Relaxed structures from a DFT study of interstitial O at the perfect screw dislocation in Ge (Fd-3m)

They can include metastable forms and reference structures, such as a clean host or a free molecule. Learned potentials proposed many of the starting structures, and made any amorphous part.

The defect in the dipole's cell (Ge576O, charge +2), relaxed in r2SCAN:
577
Lattice="21.2816 -19.7002 2.0054 20.7081 19.7002 -2.014 0 0 16.0607" pbc="T T T"
Ge 30.17 10.252 -0.999
Ge 27.835 9.481 -0.77
Ge 13.862 6.901 -0.66
Ge 13.869 9.36 -0.728
Ge 25.52 6.194 -0.559
Ge 16.185 10.2 -0.588
Ge 23.172 10.284 -0.569
Ge 16.186 12.662 -0.556
Ge 25.485 13.592 -0.61
Ge 18.55 6.136 -0.492
Ge 20.863 6.979 -0.479
Ge 20.854 9.442 -0.527
Ge 23.166 12.748 -0.519
Ge 18.499 13.504 -0.479
Ge 18.581 3.676 -0.341
Ge 18.478 15.964 -0.341
Ge 20.781 16.821 -0.32
Ge 20.72 19.278 -0.059
Ge 14.185 -0.474 0.049
Ge 16.443 0.377 -0.031
Ge 40.813 0.401 -0.005
Ge 5.837 0.473 0.082
Ge 33.913 2.625 0.19
Ge 30.098 0.555 0.309
Ge 25.76 -3.659 0.414
Ge 14.112 -2.939 0.378
Ge 5.714 2.922 0.374
Ge 36.144 3.624 0.367
Ge 28.079 -2.817 0.558
Ge 8.045 3.674 0.629
Ge 11.832 -3.876 0.67
Ge 8.044 6.153 0.733
Ge 11.824 -6.296 0.751
Ge 30.463 -6.97 0.87
Ge 31.343 6.963 0.877
Ge 10.358 9.42 1.009
Ge 31.357 9.427 0.954
Ge 9.469 -6.986 1.086
Ge 10.358 6.953 1.091
Ge 32.777 -6.169 1.225
Ge 28.988 6.277 1.228
Ge 12.694 10.192 1.234
Ge 32.772 -3.688 1.324
Ge 28.996 3.857 1.326
Ge 26.674 10.291 1.287
Ge 26.672 12.76 1.346
Ge 7.064 -2.773 1.437
Ge 12.748 2.798 1.403
Ge 15.046 6.104 1.395
Ge 17.359 9.399 1.436
Ge 24.347 9.472 1.421
Ge 15.011 13.482 1.436
Ge 22.038 6.167 1.535
Ge 17.366 6.937 1.489
Ge 24.354 7.009 1.459
Ge 19.675 10.239 1.479
Ge 19.668 12.7 1.523
Ge 21.98 13.544 1.511
Ge 4.75 -3.639 1.56
Ge 35.101 -2.929 1.578
O 32.835 2.648 1.632
Ge 26.713 2.915 1.593
Ge 15.066 3.641 1.55
Ge 10.752 -0.568 1.677
Ge 19.757 2.855 1.701
Ge 22.062 3.704 1.68
Ge 21.951 16.004 1.658
Ge 34.973 -0.474 1.854
Ge 26.644 0.45 1.917
Ge 17.538 -0.454 2.037
Ge 24.383 -0.397 1.997
Ge 2.291 0.439 1.982
Ge 12.968 0.37 1.965
Ge 19.84 0.398 1.985
Ge 37.299 0.365 1.974
Ge 6.974 -0.338 2.112
Ge 20.038 -16.842 2.276
Ge 22.343 -15.986 2.296
Ge 22.241 -3.697 2.307
Ge 17.593 -2.914 2.283
Ge 22.322 -13.525 2.438
Ge 19.958 -6.999 2.446
Ge 15.285 -3.755 2.386
Ge 24.547 -2.845 2.353
Ge 37.25 2.812 2.365
Ge 4.543 3.742 2.386
Ge 17.658 -12.767 2.482
Ge 24.636 -12.684 2.513
Ge 17.65 -10.303 2.535
Ge 24.636 -10.222 2.549
Ge 19.967 -9.462 2.491
Ge 15.299 -6.215 2.529
Ge 22.272 -6.157 2.456
Ge 15.339 -13.609 2.569
Ge 26.959 -6.919 2.623
Ge 10.623 -2.893 2.616
Ge 12.984 -9.501 2.739
Ge 26.952 -9.378 2.688
Ge 12.986 -7.048 2.745
Ge 29.312 -3.648 2.696
Ge 29.296 -6.123 2.816
Ge 9.199 3.009 2.762
Ge 32.523 6.165 2.837
Ge 9.102 0.6 3.046
Ge 30.099 0.616 2.955
Ge 32.377 3.72 3.005
Ge 30.173 10.263 3.022
Ge 33.98 -7.054 3.23
Ge 8.297 -6.13 3.164
Ge 11.546 6.114 3.168
Ge 8.312 -3.654 3.283
Ge 30.062 3.021 3.344
Ge 11.55 3.643 3.315
Ge 27.837 7.023 3.298
Ge 13.862 9.396 3.293
Ge 27.84 9.483 3.277
Ge 31.623 -2.883 3.355
Ge 13.869 6.929 3.361
Ge 16.187 10.211 3.426
Ge 23.169 10.275 3.443
Ge 25.482 13.578 3.392
Ge 18.543 6.126 3.519
Ge 25.518 6.199 3.466
Ge 20.858 6.971 3.531
Ge 20.851 9.434 3.484
Ge 16.179 12.672 3.456
Ge 23.164 12.738 3.492
Ge 18.494 13.512 3.537
Ge 36.28 -3.757 3.577
Ge 3.544 -2.836 3.625
Ge 16.258 2.816 3.616
Ge 25.539 3.738 3.598
Ge 38.588 -2.916 3.686
Ge 23.234 2.892 3.709
Ge 18.57 3.664 3.669
Ge 18.472 15.974 3.676
Ge 20.776 16.824 3.698
Ge 38.535 -0.456 3.928
Ge 27.975 -0.34 3.874
Ge 3.38 -0.392 3.982
Ge 21.006 -0.421 4.023
Ge 16.305 0.368 3.992
Ge 23.29 0.435 3.994
Ge 33.95 0.399 3.992
Ge 40.835 0.4 3.982
Ge 20.696 19.28 3.982
Ge 13.985 -0.49 4.099
Ge 5.637 0.46 4.061
Ge 23.522 -16.807 4.277
Ge 18.854 -16.031 4.32
Ge 18.765 -3.731 4.307
Ge 21.071 -2.879 4.284
Ge 31.749 -0.559 4.309
Ge 18.79 -6.192 4.447
Ge 25.747 -3.64 4.426
Ge 14.109 -2.94 4.391
Ge 5.712 2.924 4.389
Ge 36.061 3.649 4.442
Ge 18.832 -13.568 4.469
Ge 25.808 -13.5 4.523
Ge 21.149 -12.723 4.455
Ge 21.143 -10.259 4.501
Ge 23.461 -9.417 4.542
Ge 16.475 -7.029 4.524
Ge 23.456 -6.952 4.488
Ge 28.061 -2.776 4.546
Ge 14.165 -12.792 4.632
Ge 16.479 -9.492 4.559
Ge 25.775 -6.109 4.586
Ge 11.776 -3.689 4.646
Ge 28.128 -12.684 4.696
Ge 14.163 -10.334 4.697
Ge 28.129 -10.226 4.711
Ge 33.755 2.802 4.711
Ge 7.99 3.861 4.683
Ge 11.78 -6.169 4.752
Ge 8 6.281 4.763
Ge 30.468 -6.984 4.89
Ge 31.34 6.976 4.915
Ge 30.458 -9.446 4.965
Ge 10.363 9.429 5.024
Ge 31.345 9.436 4.981
Ge 9.464 -6.969 5.111
Ge 10.354 6.968 5.099
Ge 32.821 -6.294 5.223
Ge 32.832 -3.872 5.299
Ge 29.021 6.166 5.269
Ge 12.692 10.209 5.277
Ge 26.654 10.317 5.303
Ge 7.074 -2.815 5.417
Ge 12.76 2.758 5.45
Ge 28.956 3.692 5.431
Ge 15.046 6.088 5.406
Ge 17.361 9.392 5.446
Ge 24.34 9.472 5.438
Ge 26.654 12.773 5.366
Ge 17.366 6.929 5.504
Ge 24.342 7.009 5.477
Ge 19.679 10.237 5.491
Ge 19.674 12.7 5.532
Ge 15.014 13.481 5.46
Ge 21.989 13.547 5.522
Ge 4.756 -3.66 5.56
Ge 35.111 -2.936 5.585
Ge 26.653 2.917 5.644
Ge 15.075 3.619 5.569
Ge 22.028 6.17 5.551
Ge 9.069 0.552 5.688
Ge 19.749 2.857 5.712
Ge 22.055 3.709 5.692
Ge 21.964 16.009 5.667
Ge 35.181 -0.468 5.895
Ge 26.829 0.467 5.904
Ge 17.534 -0.458 6.002
Ge 6.855 -0.387 5.976
Ge 24.512 -0.391 6.008
Ge 2.287 0.436 6.05
Ge 19.817 0.399 5.973
Ge 37.441 0.373 5.997
Ge 12.849 0.324 6.129
Ge 20.048 -16.845 6.285
Ge 22.352 -15.995 6.306
Ge 22.248 -3.688 6.327
Ge 17.585 -2.914 6.289
Ge 15.28 -3.76 6.405
Ge 24.56 -2.839 6.38
Ge 37.285 2.817 6.363
Ge 4.542 3.741 6.398
Ge 22.328 -13.533 6.451
Ge 17.657 -12.756 6.501
Ge 24.641 -12.691 6.527
Ge 19.969 -9.455 6.509
Ge 19.962 -6.993 6.465
Ge 15.299 -6.22 6.536
Ge 22.278 -6.151 6.474
Ge 15.338 -13.592 6.608
Ge 17.651 -10.294 6.553
Ge 24.634 -10.23 6.563
Ge 26.952 -6.948 6.631
Ge 9.2 2.876 6.628
Ge 12.976 -9.499 6.726
Ge 26.959 -9.415 6.696
Ge 12.976 -7.037 6.709
Ge 29.272 -3.66 6.677
Ge 29.276 -6.132 6.823
Ge 10.624 -3.021 6.778
Ge 32.495 3.652 6.781
Ge 31.72 -0.611 6.946
Ge 32.518 6.125 6.852
Ge 30.164 10.265 7.041
Ge 10.72 -0.612 7.063
Ge 8.276 -6.126 7.189
Ge 31.624 -3.023 7.223
Ge 11.526 6.107 7.175
Ge 33.975 -7.034 7.294
Ge 8.273 -3.656 7.33
Ge 11.509 3.634 7.297
Ge 27.823 7.041 7.272
Ge 13.869 9.358 7.3
Ge 27.829 9.491 7.267
Ge 30.18 2.882 7.41
Ge 13.863 6.9 7.368
Ge 16.188 10.194 7.437
Ge 25.485 13.592 7.421
Ge 18.549 6.137 7.539
Ge 25.512 6.198 7.477
Ge 20.854 9.442 7.503
Ge 23.171 10.284 7.461
Ge 16.191 12.653 7.464
Ge 23.166 12.748 7.511
Ge 18.502 13.501 7.548
Ge 36.28 -3.76 7.588
Ge 3.568 -2.841 7.63
Ge 16.277 2.824 7.642
Ge 25.504 3.739 7.641
Ge 20.863 6.979 7.552
Ge 38.584 -2.915 7.709
Ge 23.207 2.891 7.728
Ge 18.583 3.676 7.69
Ge 18.483 15.962 7.683
Ge 20.786 16.818 7.706
Ge 33.855 0.325 7.86
Ge 38.534 -0.46 7.994
Ge 3.524 -0.391 8.001
Ge 20.979 -0.422 8.013
Ge 27.851 -0.39 8.037
Ge 16.444 0.377 8
Ge 23.28 0.431 7.964
Ge 40.814 0.401 8.024
Ge 20.728 19.275 7.965
Ge 14.186 -0.474 8.079
Ge 5.84 0.472 8.11
Ge 23.518 -16.805 8.301
Ge 18.877 -16.024 8.329
Ge 18.755 -3.726 8.319
Ge 21.062 -2.879 8.296
Ge 30.066 0.55 8.325
Ge 25.754 -3.662 8.445
Ge 14.112 -2.939 8.408
Ge 5.717 2.922 8.401
Ge 36.074 3.621 8.43
Ge 18.842 -13.564 8.48
Ge 25.81 -13.5 8.547
Ge 21.154 -12.721 8.466
Ge 21.145 -10.26 8.514
Ge 16.465 -7.029 8.541
Ge 23.455 -6.959 8.504
Ge 18.781 -6.189 8.461
Ge 16.472 -9.491 8.576
Ge 23.462 -9.42 8.555
Ge 25.774 -6.125 8.598
Ge 28.072 -2.819 8.591
Ge 33.76 2.751 8.585
Ge 14.145 -12.774 8.655
Ge 14.144 -10.305 8.714
Ge 11.832 -3.875 8.7
Ge 8.047 3.673 8.658
Ge 28.122 -12.664 8.762
Ge 28.126 -10.21 8.756
Ge 11.824 -6.295 8.782
Ge 8.044 6.152 8.762
Ge 30.463 -6.972 8.9
Ge 31.344 6.979 8.926
Ge 30.462 -9.439 8.982
Ge 10.358 9.417 9.038
Ge 31.353 9.44 8.992
Ge 9.467 -6.977 9.121
Ge 10.358 6.951 9.12
Ge 32.778 -6.174 9.253
Ge 28.991 6.281 9.26
Ge 12.695 10.188 9.263
Ge 26.67 10.296 9.323
Ge 32.778 -3.695 9.353
Ge 12.748 2.799 9.433
Ge 28.983 3.861 9.359
Ge 15.046 6.105 9.425
Ge 26.67 12.764 9.38
Ge 7.064 -2.773 9.466
Ge 17.365 6.938 9.52
Ge 24.351 7.012 9.495
Ge 17.359 9.399 9.466
Ge 24.344 9.475 9.455
Ge 19.675 10.239 9.509
Ge 15.019 13.459 9.458
Ge 21.98 13.544 9.542
Ge 4.75 -3.639 9.59
Ge 35.112 -2.947 9.602
Ge 26.703 2.921 9.634
Ge 15.066 3.642 9.58
Ge 22.036 6.169 9.569
Ge 19.667 12.7 9.553
Ge 10.752 -0.567 9.707
Ge 19.751 2.856 9.737
Ge 22.054 3.705 9.722
Ge 21.951 16.003 9.689
Ge 34.991 -0.497 9.884
Ge 24.377 -0.398 10.031
Ge 2.298 0.438 10.009
Ge 12.968 0.371 9.995
Ge 19.84 0.399 10.018
Ge 37.309 0.367 10.004
Ge 26.635 0.454 9.954
Ge 17.538 -0.453 10.068
Ge 6.974 -0.338 10.142
Ge 20.048 -16.842 10.303
Ge 22.35 -15.986 10.325
Ge 22.239 -3.697 10.338
Ge 17.593 -2.913 10.314
Ge 15.285 -3.754 10.417
Ge 24.544 -2.846 10.384
Ge 37.268 2.817 10.379
Ge 4.549 3.742 10.414
Ge 22.324 -13.525 10.468
Ge 17.656 -12.768 10.511
Ge 24.637 -12.685 10.543
Ge 19.966 -9.463 10.521
Ge 19.957 -7 10.476
Ge 22.271 -6.158 10.486
Ge 15.336 -13.609 10.606
Ge 17.648 -10.304 10.566
Ge 24.636 -10.222 10.579
Ge 15.299 -6.214 10.56
Ge 10.622 -2.891 10.647
Ge 26.952 -9.38 10.719
Ge 26.958 -6.921 10.653
Ge 29.312 -3.656 10.723
Ge 32.545 3.636 10.678
Ge 12.983 -9.496 10.773
Ge 12.986 -7.045 10.776
Ge 29.295 -6.129 10.845
Ge 9.198 3.009 10.793
Ge 32.544 6.108 10.843
Ge 30.102 0.593 10.966
Ge 9.102 0.6 11.077
Ge 30.171 10.272 11.055
Ge 8.294 -6.123 11.198
Ge 11.546 6.114 11.199
Ge 33.981 -7.06 11.258
Ge 8.311 -3.649 11.316
Ge 30.199 3.001 11.272
Ge 11.549 3.643 11.346
Ge 27.842 7.021 11.33
Ge 13.862 9.395 11.324
Ge 27.84 9.483 11.308
Ge 31.624 -2.901 11.382
Ge 13.868 6.929 11.392
Ge 25.479 13.581 11.425
Ge 25.521 6.201 11.498
Ge 20.849 9.436 11.516
Ge 16.186 10.209 11.459
Ge 23.166 10.277 11.476
Ge 16.18 12.669 11.49
Ge 23.162 12.74 11.524
Ge 36.299 -3.791 11.588
Ge 16.256 2.817 11.648
Ge 25.543 3.74 11.638
Ge 18.541 6.129 11.552
Ge 20.856 6.973 11.564
Ge 18.494 13.511 11.567
Ge 38.596 -2.922 11.71
Ge 3.545 -2.837 11.656
Ge 23.237 2.893 11.746
Ge 18.566 3.666 11.704
Ge 18.472 15.972 11.707
Ge 20.776 16.824 11.73
Ge 38.556 -0.461 11.948
Ge 27.975 -0.343 11.903
Ge 3.381 -0.392 12.012
Ge 16.305 0.368 12.023
Ge 23.29 0.436 12.029
Ge 33.975 0.352 12.016
Ge 40.851 0.397 12.006
Ge 20.699 19.279 12.014
Ge 13.985 -0.489 12.13
Ge 21.006 -0.421 12.056
Ge 5.637 0.46 12.092
Ge 23.531 -16.807 12.303
Ge 18.871 -16.032 12.343
Ge 18.765 -3.73 12.338
Ge 21.072 -2.879 12.316
Ge 31.757 -0.579 12.324
Ge 14.109 -2.939 12.422
Ge 5.712 2.924 12.421
Ge 36.081 3.639 12.446
Ge 18.837 -13.569 12.496
Ge 21.152 -12.722 12.485
Ge 21.144 -10.258 12.53
Ge 23.456 -6.952 12.519
Ge 18.79 -6.192 12.478
Ge 25.748 -3.64 12.455
Ge 25.809 -13.501 12.553
Ge 16.479 -9.491 12.589
Ge 23.462 -9.417 12.572
Ge 16.476 -7.029 12.554
Ge 25.776 -6.11 12.616
Ge 28.064 -2.781 12.574
Ge 33.764 2.788 12.554
Ge 14.165 -12.79 12.66
Ge 28.128 -12.685 12.727
Ge 14.163 -10.332 12.729
Ge 28.129 -10.228 12.741
Ge 11.776 -3.687 12.677
Ge 7.99 3.861 12.715
Ge 11.779 -6.167 12.783
Ge 8 6.281 12.794
Ge 30.467 -6.991 12.92
Ge 31.355 6.955 12.92
Ge 30.457 -9.45 12.995
Ge 31.354 9.422 12.995
Ge 9.462 -6.962 13.144
Ge 10.353 6.967 13.131
Ge 10.363 9.428 13.056
Ge 32.82 -6.306 13.252
Ge 32.832 -3.888 13.326
Ge 29.042 6.149 13.285
Ge 12.692 10.208 13.309
Ge 26.655 10.315 13.333
Ge 7.072 -2.813 13.449
Ge 29.06 3.669 13.418
Ge 15.045 6.089 13.438
Ge 26.654 12.773 13.397
Ge 12.758 2.759 13.481
Ge 17.364 6.931 13.537
Ge 24.343 7.01 13.507
Ge 17.359 9.396 13.481
Ge 24.34 9.472 13.469
Ge 19.677 10.238 13.524
Ge 15.013 13.479 13.496
Ge 4.754 -3.658 13.593
Ge 35.131 -2.999 13.589
Ge 26.722 2.92 13.649
Ge 15.072 3.62 13.601
Ge 22.03 6.171 13.581
Ge 19.671 12.702 13.565
Ge 21.987 13.548 13.555
Ge 9.068 0.552 13.72
Ge 19.749 2.858 13.744
Ge 22.055 3.709 13.725
Ge 21.961 16.011 13.7
Ge 35.24 -0.559 13.87
Ge 26.845 0.469 13.937
Ge 17.534 -0.457 14.033
Ge 6.854 -0.386 14.008
Ge 24.522 -0.388 14.039
Ge 19.817 0.4 14.005
Ge 37.466 0.362 14.012
Ge 2.288 0.436 14.081
Ge 12.848 0.324 14.16
Ge 20.068 -16.847 14.304
Ge 22.365 -15.994 14.331
Ge 17.585 -2.914 14.32
Ge 15.28 -3.76 14.435
Ge 22.253 -3.686 14.357
Ge 24.565 -2.837 14.41
Ge 37.316 2.812 14.363
Ge 4.541 3.741 14.43
Ge 22.331 -13.533 14.481
Ge 17.662 -12.758 14.528
Ge 19.971 -9.455 14.539
Ge 19.963 -6.992 14.495
Ge 22.28 -6.149 14.504
Ge 15.345 -13.599 14.628
Ge 24.643 -12.69 14.558
Ge 17.654 -10.295 14.582
Ge 24.635 -10.23 14.593
Ge 15.299 -6.22 14.566
Ge 32.511 3.644 14.635
Ge 26.959 -9.416 14.727
Ge 12.977 -7.036 14.74
Ge 26.953 -6.95 14.661
Ge 29.274 -3.666 14.705
Ge 9.198 2.876 14.661
Ge 12.978 -9.497 14.755
Ge 10.624 -3.021 14.809
Ge 29.275 -6.136 14.852
Ge 32.534 6.112 14.857
Ge 31.732 -0.623 14.962
Ge 10.719 -0.611 15.094
Ge 8.275 -6.124 15.221
Ge 31.624 -3.029 15.248
Ge 11.525 6.108 15.206
Ge 33.974 -7.035 15.327
Ge 11.508 3.634 15.329
Ge 27.833 7.028 15.29
Ge 8.272 -3.655 15.363
Ge 30.232 2.878 15.446
Ge 36.277 -3.763 15.628
Ge 25.536 3.734 15.649
Ge 38.582 -2.917 15.741
Ge 3.565 -2.839 15.662
Ge 16.276 2.824 15.673
Ge 23.228 2.892 15.748
Ge 33.932 0.215 15.779
Ge 38.534 -0.462 16.026
Ge 3.52 -0.39 16.035
Ge 20.983 -0.421 16.042
Ge 23.285 0.432 15.992
Ge 27.88 -0.385 16.065
Ge 23.517 -16.805 16.334
Ge 18.899 -16.026 16.34
Ge 18.757 -3.725 16.349
Ge 21.064 -2.878 16.326
Ge 18.844 -13.566 16.508
Ge 21.156 -12.721 16.496
Ge 21.147 -10.26 16.544
Ge 23.457 -6.957 16.535
Ge 18.783 -6.188 16.492
Ge 25.81 -13.499 16.578
Ge 16.475 -9.491 16.605
Ge 23.463 -9.419 16.585
Ge 16.467 -7.029 16.571
Ge 25.776 -6.123 16.628
Ge 14.156 -12.776 16.674
Ge 14.148 -10.307 16.741
Ge 28.122 -12.663 16.794
Ge 28.126 -10.209 16.787
Ge 30.462 -9.437 17.013
